According to r²SCAN, Al2SnO4F2 in Pnma has an rms vibrational amplitude of aluminum along a single axis at T = 0 K of 0.043 Å, an rms vibrational amplitude of tin along a single axis at T = 0 K of 0.031 Å, an rms vibrational amplitude of oxygen along a single axis at T = 0 K of 0.052 Å and an rms vibrational amplitude of fluorine along a single axis at T = 0 K of 0.059 Å.
At the r²SCAN level, ZnCdHg₂S₄ in I-42m, #121 shows an rms vibrational amplitude of mercury along a single axis at T = 0 K of 0.046 Å, an rms vibrational amplitude of cadmium along a single axis at T = 0 K of 0.047 Å, an rms vibrational amplitude of zinc along a single axis at T = 0 K of 0.050 Å and an rms vibrational amplitude of sulfur along a single axis at T = 0 K of 0.053 Å.
At the r2SCAN+rVV10 level, Ba₂Se₃ in C2/m, #12 shows an rms vibrational amplitude of barium along a single axis at T = 0 K of 0.043 Å and an rms vibrational amplitude of selenium along a single axis at T = 0 K of 0.052 Å.
At the r2SCAN+rVV10 level, matlockite-type PbIF shows an rms vibrational amplitude of lead along a single axis at T = 0 K of 0.041 Å, an rms vibrational amplitude of iodine along a single axis at T = 0 K of 0.045 Å and an rms vibrational amplitude of fluorine along a single axis at T = 0 K of 0.070 Å.